| compound | functional | remark | Φ(1/4 ML) − Φ(clean) [eV] |
|---|---|---|---|
| oxygen on Hf(0001) at +1.5% strain | HSE06 (VASP) | may be unconverged | -0.28 |
| oxygen on the (0001) face of zirconium | HSE06 (our DFT code) | may be unconverged | -0.21 |
| oxygen on a monolayer of Re on Ir on Pd(111) at -4.9% strain | the mean of r2SCAN and BEEF-vdW | may be unconverged | 0.06 |